Computed values

With r2SCAN+U, we obtain for FeMoF5 (C2/c) an electron m* at 2° relative to the c axis of 0.72 m₀, an electron effective mass m_e* along the b direction of 0.86 m₀ and an electron eff. mass (2° off the (100) normal) of 2.7 m₀.
With DFT (r2SCAN), we obtain for Ag2Y2La (Cmcm) an Ag 4d orbital occupancy per atom of 9.7 and a band center ε_4d − E_F of occupied Ag states of -5.13 eV.
Calculations on CaAuSe2O6 (C2/c) with DFT (r2SCAN) yield a shear modulus G of 18.4 GPa, a tensile modulus of 49.4 GPa, a Poisson ratio of 0.34, a ρ of 5.32 g/cc, a hydrostatic bulk modulus of 47.1 GPa and a universal anisotropy index A^U of 1.6.
Calculations on Al2MgBaSi (Imm2) with DFT (r2SCAN) yield a density of states at the Fermi level of 0.23 per eV per atom.
With DFT (r2SCAN), we obtain for Pd5MgSe (P4/mmm) an unscreened Drude plasma energy of 3.32 eV, an unscreened plasma energy (minimum over polarisation directions) of 3.04 eV, a plasmonic quality factor −ε_1/ε_2 at 633 nm of 0.53, a fraction of incident sunlight absorbed by an opaque specimen of 37 %, a T_lum (film thickness 10 nm) of 25 % and a hyperbolic spectral bandwidth Δ(ħω) of 0.00 eV.
Calculations on Ir2TaZr (Pmma) with DFT (r2SCAN) yield an avg. Im ε_inter for λ from 800 to 2500 nm of 34.
Calculations on ScAsO3 (R3m) with DFT (r2SCAN) yield a C11 of 189 GPa, a C12 of 108 GPa, a C13 of 56.7 GPa, a C33 of 96.3 GPa, a C44 of 23.6 GPa and a C14 of 2.2 GPa.
With r2SCAN shifted to the HSE06 gap, we obtain for Li2CaPaSe4 (I-4m2) a n_∞ of 2.33, an ion-clamped dielectric constant of 5.42, a RI at 589 nm of 2.47, an optical birefringence (λ → ∞) of 0.029, a birefringence at a wavelength of 589 nm of 0.054 and an optical absorption edge at 1 μm⁻¹ (direct transitions only) of 2.30 eV.
Calculations on La4ScSb5 (I4/mmm) with hybrid DFT (HSE06) yield a calculated bandgap energy of 0.00 eV.
Calculations on Mn2SrBaO5 (P4/mmm) with r2SCAN+U yield a hole effective mass in the ab plane of 4.0 m₀ and an effective mass of holes in the c direction of 2.3 m₀.
Calculations on TaPd2Te3 (P21/m) with r2SCAN+rVV10 yield a Te 5p orbital occupancy per atom of 4.2 and a band center ε_5p − E_F of occupied Te states of -3.21 eV.
With r2SCAN+U, we obtain for NaMn(AsO4)(CO3) (P21) a ΔE_hull of 23 meV per atom and a ρ of 3.05 g/cc.
Calculations on EuBr2·H2O (Pnma) with r2SCAN shifted to the HSE06 gap yield a refractive index n_a at 589 nm of 1.81, a refractive index n_b at 589 nm of 1.84 and a refractive index along the c axis at 589 nm of 1.83.
With DFT (r2SCAN), we obtain for TiSrLi2S4 (I-42m) a conduction-band effective mass of 3.00 m₀.
Calculations on Sc2Pt3Ge2 (Pbam) with DFT (r2SCAN) yield an imaginary part of the interband dielectric function at 3 eV of 17 and an imaginary part of the interband dielectric function at 5 eV of 11.
Calculations on Nb3IBr7 (P3m1) with hybrid DFT (HSE06) yield a maximum magnitude of the atomic-sphere moment μ(Nb) of 0.19 μ_B.